BaSrNb4O12 (space group P2/m); DFT-r2SCAN (remark: doubtful: the cell and its end members may not have kept one structure); energy of mixing from BaNb2O6 and SrNb2O6 in the Pbam structure: 3.582 meV/atom